Relaxed structures from a DFT study of interstitial H near the interface of monoclinic ZrO2(001) on amorphous SiO2

They can include metastable forms and reference structures, such as a clean host or a free molecule. Learned potentials proposed many of the starting structures, and made any amorphous part.

A periodic cell (HO356Si78Zr100, net moment 1 μB), relaxed in HSE06:
535
Lattice="11.6852 11.6515 0 -11.4247 11.6515 0 0 0 26.6745" pbc="T T T"
O -0.943 1.847 0.145
O 0.548 4.126 0.089
O 2.899 8.714 0.134
O -3.532 8.904 0.121
O 8.025 8.906 0.125
O -8.058 11.428 0.106
O 3.497 11.427 0.107
O 0.686 15.776 0.095
O 3.028 20.368 0.126
O 1.184 6.816 0.238
O -0.809 13.497 0.151
O 1.321 18.465 0.237
O -5.182 15.839 0.358
O 6.37 15.844 0.355
O 0.602 9.391 0.535
O -8.615 13.958 0.541
O 2.941 13.958 0.545
O 0.731 21.041 0.53
O -1.824 5.36 0.552
O -1.682 17.005 0.562
Zr -5.788 11.495 0.678
Zr 5.762 11.492 0.682
O -3.901 11.93 0.655
O 7.649 11.929 0.654
O -6.088 7.093 0.824
O 5.466 7.091 0.824
Zr 3.545 6.83 1.027
Zr -1.464 9.083 1.006
Zr 3.676 18.484 1.017
Zr -1.332 20.735 1.005
Zr 0.812 2.257 1.271
Zr -3.715 4.521 1.284
Zr 0.946 13.907 1.278
Zr -3.581 16.169 1.286
Zr -2.221 12.449 1.442
Zr 9.331 12.449 1.435
Zr -6.636 14.871 1.43
Zr 4.919 14.875 1.431
Zr 0.14 5.642 1.617
Zr -9.114 10.192 1.583
Zr 2.44 10.191 1.585
Zr 0.276 17.292 1.621
Zr -4.684 8.058 1.694
Zr 6.872 8.053 1.693
O 3.682 4.929 1.809
O -10.205 11.981 1.818
O 1.353 11.981 1.825
O 8.52 14.362 1.849
O 3.807 16.583 1.804
O -5.634 9.822 1.912
O 5.92 9.816 1.91
O -3.028 14.362 1.857
O -0.683 19.073 2.05
O -0.816 7.424 2.052
O -1.352 10.792 2.438
O 10.201 10.792 2.432
O -5.913 13.126 2.396
O 5.639 13.127 2.397
O -3.756 6.224 2.493
O -3.623 17.873 2.491
O 0.915 3.824 2.579
O -8.242 8.455 2.608
O 3.312 8.454 2.613
O 1.048 15.473 2.587
O -2.854 8.736 2.749
O 8.703 8.733 2.747
O -0.629 1.762 2.781
O 1.745 6.325 2.831
O -7.655 11.053 2.824
O 3.903 11.054 2.819
O -0.495 13.41 2.791
O 1.874 17.979 2.834
O -5.053 15.693 2.875
O 6.497 15.697 2.871
O -1.14 5.171 3.259
O 1.257 9.825 3.296
O -3.224 12.219 3.322
O 8.331 12.221 3.316
O -7.865 14.525 3.264
O 3.691 14.527 3.268
O -1.005 16.819 3.265
O 1.389 21.479 3.295
O -5.615 7.657 3.529
O 5.939 7.651 3.526
Zr 2.655 4.655 3.743
Zr -11.198 11.664 3.699
Zr 0.356 11.659 3.706
Zr -4.213 13.967 3.744
Zr 7.342 13.969 3.736
Zr 2.788 16.31 3.745
Zr -1.841 18.688 3.75
Zr -1.976 7.038 3.752
Zr -6.666 9.438 3.788
Zr 4.887 9.433 3.783
Zr -2.813 10.396 4.129
Zr 8.746 10.397 4.119
Zr -7.418 12.722 4.059
Zr 4.136 12.721 4.056
Zr -0.608 3.394 4.191
Zr -5.182 5.75 4.204
Zr 1.792 8.011 4.162
Zr -0.474 15.043 4.198
Zr -5.05 17.396 4.203
Zr 1.923 19.668 4.16
O -2.621 3.071 4.543
O 4.373 5.422 4.521
O -4.831 10.115 4.503
O 6.724 10.111 4.493
O -9.466 12.439 4.454
O 2.09 12.435 4.463
O 4.501 17.082 4.52
O -0.224 7.603 4.615
O -2.483 14.707 4.557
O -0.092 19.263 4.608
O 1.303 3.676 5.134
O -0.933 10.655 5.084
O 10.622 10.656 5.074
O -5.528 12.99 5.071
O 6.026 12.989 5.066
O 1.44 15.325 5.147
O -3.148 17.637 5.15
O -3.284 5.991 5.153
O -7.89 8.331 5.194
O 3.665 8.326 5.194
O -0.3 1.481 5.379
O 2.104 6.12 5.448
O -2.504 8.449 5.415
O -7.117 10.807 5.394
O 4.438 10.803 5.386
O -0.163 13.128 5.396
O -4.745 15.453 5.438
O 6.8 15.456 5.43
O 2.232 17.774 5.448
O -2.372 20.097 5.413
O 1.373 9.068 5.938
O 8.347 11.406 5.949
O -7.806 13.728 5.939
O 3.75 13.726 5.942
O 1.505 20.713 5.946
O -0.98 4.432 5.997
O -3.204 11.407 5.965
O -0.845 16.083 5.997
O -5.552 6.654 6.09
O 6.007 6.655 6.085
Zr 1.607 1.749 6.335
Zr -5.212 11.048 6.35
Zr 6.345 11.048 6.328
Zr 1.742 13.396 6.341
Zr -3.008 4.09 6.394
Zr 3.967 6.397 6.421
Zr -0.606 8.682 6.394
Zr -2.873 15.733 6.401
Zr 4.094 18.066 6.422
Zr -0.473 20.335 6.392
Zr 10.109 12.072 6.74
Zr 5.485 14.428 6.746
Zr 0.774 5.106 6.823
Zr -3.794 7.409 6.831
Zr -8.421 9.741 6.784
Zr 3.133 9.727 6.777
Zr -1.445 12.068 6.755
Zr -6.07 14.42 6.757
Zr 0.91 16.76 6.821
Zr -3.654 19.048 6.816
O -4.772 9.199 7.149
O 6.792 9.195 7.137
O -9.382 11.545 7.093
O 2.188 11.543 7.106
O 4.417 4.573 7.192
O -2.358 13.91 7.194
O 9.167 13.905 7.161
O 4.532 16.223 7.186
O -0.125 6.921 7.296
O -0.007 18.563 7.284
O 1.638 3.395 7.736
O -0.592 10.366 7.69
O -5.175 12.716 7.699
O 6.357 12.715 7.685
O -0.477 22.019 7.676
O -2.928 5.711 7.813
O -7.533 8.037 7.8
O 4.028 8.027 7.802
O 1.777 15.044 7.762
O -2.795 17.36 7.805
O 0.108 1.284 7.988
O -6.716 10.6 7.986
O 4.841 10.594 7.972
O 0.254 12.932 8.015
O -4.33 15.296 8.043
O 7.21 15.302 8.03
O 2.476 5.954 8.076
O -2.111 8.253 8.077
O 2.608 17.614 8.076
O -1.983 19.9 8.084
O 2.001 9.359 8.519
O 8.996 11.731 8.543
O 2.138 21.026 8.537
O -2.534 11.733 8.566
O -7.116 14.099 8.581
O 4.427 14.1 8.591
O -0.317 4.755 8.674
O -4.845 7.098 8.726
O 6.712 7.084 8.717
O -0.197 16.395 8.663
Zr -10.448 11.211 8.941
Zr 1.105 11.186 8.932
Zr 8.095 13.545 8.937
Zr 3.344 4.24 9.029
Zr -5.842 8.884 8.996
Zr 5.74 8.874 8.962
Zr -3.451 13.533 8.953
Zr 3.478 15.904 9.012
Zr -1.232 6.576 9.137
Zr -1.118 18.22 9.127
Zr -6.709 12.26 9.346
Zr 4.864 12.252 9.305
Zr 0.137 2.911 9.409
Zr -2.101 9.907 9.406
Zr 9.451 9.928 9.379
Zr 0.265 14.579 9.41
Zr -4.4 5.259 9.474
Zr 2.505 7.599 9.476
Zr -4.28 16.899 9.481
Zr 2.626 19.284 9.488
O -8.698 11.887 9.728
O -4.097 9.612 9.777
O 7.461 9.603 9.775
O 2.858 11.88 9.752
O -1.872 2.445 9.879
O -1.707 14.089 9.943
O -6.281 16.562 9.929
O 5.26 16.591 9.895
O 0.545 7.175 9.998
O 0.652 18.811 9.969
O -0.106 21.859 10.237
O 2.065 3.13 10.288
O -0.211 10.223 10.261
O -4.788 12.496 10.3
O 6.732 12.514 10.29
O -7.131 7.794 10.413
O 4.457 7.805 10.426
O 2.153 14.818 10.361
O -2.415 17.06 10.435
O -2.546 5.445 10.453
O 5.207 10.299 10.545
O 0.441 0.976 10.586
O -6.362 10.3 10.578
O 0.608 12.652 10.627
O -4.018 14.958 10.579
O 7.518 14.97 10.567
O 2.856 5.615 10.701
O 2.971 17.272 10.667
O -1.786 7.995 10.765
O -1.664 19.606 10.802
O 2.189 8.946 11.089
O 4.45 13.24 11.127
O -7.058 13.287 11.138
O 2.233 20.572 11.141
O -2.505 11.034 11.198
O 9.024 11.049 11.176
O -0.267 3.8 11.284
O -0.091 15.566 11.296
Zr 2.452 12.956 11.526
Zr -2.256 3.645 11.63
O -4.827 6.184 11.557
Zr -9.132 12.932 11.604
Zr -2.149 15.315 11.641
O -4.677 17.831 11.588
Zr 4.729 5.918 11.711
Zr -4.433 10.533 11.668
Zr 7.122 10.554 11.653
Zr 4.861 17.65 11.652
Zr 0.118 8.364 11.771
Zr -5.24 13.852 11.83
Zr 6.297 13.894 11.824
Zr 0.226 19.976 11.761
Zr 3.959 9.408 11.859
Zr -0.729 11.643 11.907
Zr 10.823 11.632 11.887
Zr -7.722 9.6 11.95
Zr 1.611 4.402 12.096
Zr 1.675 16.308 12.084
Zr -3.092 7.084 12.431
O -3.96 8.826 12.424
O 7.543 8.843 12.433
O 2.943 11.149 12.402
O -8.52 11.258 12.412
O 5.149 15.545 12.515
Zr -2.977 18.758 12.464
O -6.369 15.539 12.57
O 1.592 18.578 12.604
O -0.364 21.565 12.741
O -0.44 9.958 12.78
O 1.459 7.351 12.874
O -4.149 12.324 12.936
O 7.347 12.335 12.93
O -1.718 13.303 12.902
O 9.791 13.29 12.877
O 2.691 14.584 12.904
O 2.678 2.823 13.031
O -7.564 7.804 13.036
O 4.12 7.76 13.043
O -2.13 4.956 13.144
O 5.421 10.64 13.122
O -3.742 14.736 13.09
O 7.768 14.738 13.09
O -2.011 16.644 13.138
O -1.046 7.125 13.187
O -6.039 10.609 13.152
H 2.402 10.845 13.156
O -10.774 12.272 13.228
O 3.244 5.515 13.315
O 0.81 12.33 13.29
O 3.432 17.113 13.312
O -0.872 18.779 13.259
O 0.488 4.927 13.604
O 4.938 13.307 13.635
Si 4.154 14.81 13.586
Si 2.852 18.605 13.618
Si 2.771 7.022 13.691
O -6.504 13.263 13.715
Si -3.127 13.367 13.71
Si 8.392 13.368 13.697
Si -7.293 14.738 13.66
O 0.583 16.49 13.689
Si -0.888 5.647 13.944
Si -0.775 17.285 13.989
Si -6.319 11.695 14.314
Si 5.16 11.761 14.264
O 1.71 21.528 14.309
O -3.43 6.979 14.424
O 1.603 10.059 14.388
Si -10.742 11.34 14.533
O -3.286 18.668 14.452
Si 0.744 11.48 14.653
O 10.87 11.066 15.138
O -7.6 11.183 15.112
O 3.838 11.354 15.065
O 4.059 15.226 15.101
O -7.348 15.301 15.123
O 2.419 19.11 15.097
O 2.513 7.617 15.194
O -0.737 11.112 15.204
O -3.211 13.348 15.335
O 8.305 13.341 15.32
O 6.237 11.907 15.444
O -5.235 11.859 15.49
O -1.013 5.427 15.552
Si 1.716 8.962 15.618
O -2.426 9.088 15.633
O -0.947 17.046 15.585
Si 1.758 20.509 15.584
O 9.073 9.151 15.674
Si -3.23 7.678 15.847
O -9.917 12 15.781
O 1.56 12.136 15.905
Si -3.103 19.365 15.881
O 0.176 8.77 16.05
Si -1.084 9.806 16.126
O 0.231 20.378 16.075
Si -0.968 21.486 16.115
Si -8.626 11.188 16.339
Si -4.492 13.017 16.322
Si 7.001 13.048 16.287
Si 2.905 11.339 16.373
O -4.664 7.94 16.525
O 6.114 14.405 16.512
O 6.877 7.916 16.554
O -5.392 14.356 16.581
Si -6.762 15.241 16.61
Si 4.741 15.289 16.552
O -9.03 9.645 16.69
O 2.546 9.794 16.745
O 4.902 16.864 16.856
O 4.825 5.14 17.011
O -2.442 6.856 17.028
Si -1.184 5.849 17.101
Si -1.069 17.507 17.126
O -2.287 18.56 17.055
O -7.918 14.571 17.507
O 0.162 6.593 17.607
O -1.25 10.314 17.63
O 10.325 10.403 17.603
O -8.013 11.926 17.624
O 3.594 12.071 17.616
O 3.648 14.701 17.577
O 0.313 18.203 17.596
O 4.644 7.742 17.736
O -6.891 7.764 17.727
O 7.333 12.418 17.736
O -4.141 12.395 17.77
Si -5.381 8.369 17.889
Si 6.142 8.371 17.899
O -5.144 9.954 18.02
O 6.36 9.963 17.99
Si 4.363 17.872 18.014
Si 4.222 6.206 18.076
O -1.405 4.674 18.24
O 2.633 6.09 18.235
O -1.307 16.343 18.27
O 2.781 17.769 18.25
Si -8.348 13.309 18.401
Si 3.234 13.419 18.447
O 1.507 1.674 18.744
Si 1.185 6.444 18.842
Si -4.442 11.173 18.818
Si 7.068 11.185 18.781
O 1.663 13.397 18.78
Si 1.32 18.081 18.846
Si -1.403 10.697 19.177
Si 10.125 10.716 19.159
O -4.835 7.72 19.283
O 6.686 7.763 19.314
O 5.137 17.366 19.336
O 8.521 10.829 19.427
O 4.943 5.785 19.455
O -2.997 10.821 19.485
O -0.588 12.061 19.453
O 10.92 12.074 19.507
Si -0.748 4.406 19.732
O 1.264 7.813 19.678
O -7.426 13.377 19.708
Si -0.63 16.058 19.749
O 1.355 19.45 19.683
O 0.624 5.268 19.8
O 4.15 13.449 19.757
O 0.761 16.894 19.797
Si 0.389 1.475 19.902
O 5.99 11.531 19.932
Si 0.522 13.14 19.905
O -0.382 2.875 20.049
O -5.531 11.525 19.957
O -0.622 21.189 20.046
Si -5.373 6.461 20.14
O -0.717 9.541 20.082
O -0.29 14.517 20.061
Si 6.17 6.513 20.197
O -4.149 5.457 20.39
O -4.026 17.154 20.403
O -9.737 10.193 20.512
O 1.851 10.199 20.524
Si 0.732 9.016 20.588
Si 0.823 20.666 20.574
Si -6.59 12.461 20.732
Si 4.974 12.481 20.745
O -1.726 4.849 20.947
O -1.601 16.514 20.965
O -10.241 12.631 21.247
O 1.302 12.633 21.254
Si -3.18 5.017 21.602
O -6.042 6.858 21.571
Si -9.342 11.316 21.627
Si 2.22 11.331 21.638
O -7.739 11.641 21.573
O 3.818 11.673 21.584
O -5.633 13.435 21.579
O 5.975 13.404 21.6
Si -3.062 16.678 21.608
O 5.553 6.909 21.651
O 0.592 8.566 22.141
O -6.153 15.931 22.11
O 5.406 15.897 22.1
O 0.679 20.225 22.131
O -3.652 15.257 22.19
O 7.921 15.258 22.215
Si -5.163 14.696 22.445
Si 6.414 14.683 22.458
Si 5.1 5.775 22.716
O -3.193 6.206 22.731
Si 5.225 17.403 22.676
O -3.071 17.843 22.759
O -9.801 10.688 23.072
O 1.76 10.702 23.083
O 3.736 17.524 23.23
O 3.605 5.895 23.251
Si 0.792 9.431 23.494
Si 0.908 21.077 23.487
O -5.472 5.915 23.945
Si -4.06 6.661 24.042
O -0.637 9.925 24.041
O -5.342 14.156 23.971
O 6.224 14.156 23.986
O -5.346 17.554 23.996
O -0.514 21.577 24.046
Si -3.934 18.304 24.07
O -4.311 8.233 24.305
O 7.244 8.227 24.319
O -1.184 12.36 24.441
O 10.366 12.361 24.438
O -0.206 3.005 24.517
O 1.739 4.699 24.454
O -0.069 14.655 24.522
O 1.874 16.354 24.459
O -3.146 10.48 24.566
O 8.402 10.482 24.567
Si 3.246 5.201 24.677
O 1.373 8.504 24.683
O -7.861 13.111 24.678
O 3.697 13.115 24.681
Si 3.384 16.854 24.669
O 1.494 20.147 24.674
O -0.726 5.536 24.848
Si -1.626 10.86 24.889
Si 9.922 10.863 24.89
O -0.595 17.183 24.854
Si -6.584 14.107 24.984
Si 4.975 14.109 24.991
O -7.243 15.572 25.036
O 4.318 15.575 25.037
Si 0.354 4.386 25.155
Si 0.491 16.036 25.161
Si -0.346 1.626 25.301
O -3.294 6.081 25.348
Si -0.212 13.276 25.307
Si -4.161 9.479 25.351
Si 7.392 9.479 25.357
O -3.163 17.729 25.376
O -10.268 12.733 25.748
O -5.49 10.279 25.773
O 6.061 10.276 25.778
O 1.289 12.731 25.753
O 3.599 17.889 25.835
O 3.457 6.226 25.852
Si -1.764 6.259 25.852
Si -1.627 17.906 25.862
O -1.32 7.77 26.097
Si -8.634 12.759 26.064
Si 2.923 12.759 26.066
O -1.185 19.419 26.099
Si 1.402 8.298 26.282
Si 1.53 19.948 26.275
O -6.153 13.508 26.445
O -1.492 10.844 26.508
O 10.059 10.848 26.509
O 5.4 13.51 26.452
